ordered Mg0.875Zn0.125O [P2/m, #10] (at p = 4.5 GPa) was studied in PBE, where its average electron effective mass equals 0.35 m_e.